{"compound": "Ti₅AgIn₄", "space_group": "P4/mmm", "method": "r2SCAN meta-GGA", "ΔH_f [eV per atom]": -0.18}
{"compound": "ScPt2Ni", "space_group": "I4/mmm", "method": "PET-OMat-S (machine-learned potential)", "ΔH_f [eV per atom]": -0.79}
{"compound": "BaCu₂Sn₂", "space_group": "P4/nmm", "method": "r2SCAN+D3(BJ)", "remark": "doubtful: it includes the strain energy of another functional's geometry", "ΔH_f [eV per atom]": -0.35}
{"compound": "V₃NbMn₄", "space_group": "Pmmm", "method": "MACE-MPA-0 (machine-learned potential)", "ΔH_f [eV per atom]": -0.24}
{"compound": "HfPdAs", "space_group": "P-62m", "method": "DFT-LDA", "remark": "doubtful: it includes the strain energy of another functional's geometry", "ΔH_f [eV per atom]": -0.84}
{"compound": "Mg₃SeTe₂", "space_group": "I-4m2", "method": "DFT (PBEsol)", "ΔH_f [eV per atom]": -0.94}
{"compound": "LaPd₄Si", "space_group": "Cmmm", "method": "MACE-MPA-0 (machine-learned potential)", "ΔH_f [eV per atom]": -0.81}
{"compound": "NiAuSn₄", "space_group": "P4/mmm", "method": "SCAN", "remark": "doubtful: it includes the strain energy of another functional's geometry", "ΔH_f [eV per atom]": -0.14}
{"compound": "CaLi₄P₂", "space_group": "R-3m", "method": "r2SCAN meta-GGA", "ΔH_f [eV per atom]": -0.98}
{"compound": "NiCo₆Ag", "space_group": "P4/mmm", "method": "HSE06 hybrid DFT", "remark": "doubtful: it includes the strain energy of another functional's geometry", "ΔH_f [eV per atom]": 0.08}
{"compound": "Sn2Ge3Se5", "space_group": "R-3m", "method": "PET-MAD-S 1.6 (machine-learned potential)", "ΔH_f [eV per atom]": -0.24}
{"compound": "Ag₄SiGeS₆", "space_group": "P1", "method": "MS2", "remark": "doubtful: it includes the strain energy of another functional's geometry", "ΔH_f [eV per atom]": -0.25}
{"compound": "Pb4HfZr3S12", "space_group": "Pm", "method": "DFT-LDA", "remark": "doubtful: it includes the strain energy of another functional's geometry", "ΔH_f [eV per atom]": -1.34}
{"compound": "YClAt₂", "space_group": "R3m", "method": "PET-MAD-S 1.6+D3(BJ) (machine-learned potential)", "ΔH_f [eV per atom]": -1.74}
{"compound": "Ca₂LaIn₉", "space_group": "I4/mmm", "method": "optB88-vdW", "remark": "doubtful: it includes the strain energy of another functional's geometry", "ΔH_f [eV per atom]": -0.37}
{"compound": "Mg₂HgZnSeTe₃", "space_group": "P1", "method": "vdW-DF-C09", "remark": "doubtful: it includes the strain energy of another functional's geometry", "ΔH_f [eV per atom]": -0.58}
{"compound": "BaCuTeO₆", "space_group": "P-31m", "method": "r2SCAN meta-GGA", "ΔH_f [eV per atom]": -1.19}
{"compound": "Ni₂Cu₄SnBi₇", "space_group": "Pm", "method": "MACE-MPA-0 (machine-learned potential)", "ΔH_f [eV per atom]": 0.07}
{"compound": "Y₃PtCd₂", "space_group": "P-3m1", "method": "r2SCAN meta-GGA", "ΔH_f [eV per atom]": -0.69}
{"compound": "BaLuFe₂O₅", "space_group": "P4/mmm", "method": "DFT (PBEsol)", "ΔH_f [eV per atom]": -2.27}
{"compound": "Cu₂SnSiP₄", "space_group": "I-4", "method": "HSE06 hybrid DFT", "ΔH_f [eV per atom]": -0.04}
{"compound": "LuOH", "space_group": "F-43m", "method": "PBEsol+D3(BJ)", "ΔH_f [eV per atom]": -2.35}
{"compound": "La₂CoO₄", "space_group": "Cmce", "system": "FM", "method": "DFT (PBEsol)", "ΔH_f [eV per atom]": -2.73}
{"compound": "Hf₃Si₂N", "space_group": "P-3m1", "method": "DFT (PBEsol)", "ΔH_f [eV per atom]": -0.88}